Simulation summary

r²SCAN on HSE06 geometries gives Oᵢ in cubic diindium trioxide (charge -1, spin 1/2, about C1 symmetry, nucleus: In with 7 O at 2.18 to 2.43 Å, 2.43 Å from the atom with the most spin) (remark: this charge is never the stable one) an indium-115 quadrupole coupling constant eQV_zz/h of 121 MHz and a Voronoi spin population of the atom of -0.003 electrons.

DD-PBE0 on HSE06 geometries gives S_O in indium gallium zinc oxide in P2/m (Ga and Zn ordered in rows, charge +1, spin 1/2, on the O site with 2 Ga and 2 Zn at a mean 2.03 Å, about Cs symmetry, nucleus: In with 6 O at 2.12 to 2.26 Å, 3.38 Å from the atom with the most spin) (remark: this charge is never the stable one) an indium-115 quadrupole coupling constant eQV_zz/h of 168 MHz and a Voronoi spin population of the atom of -0.002 electrons.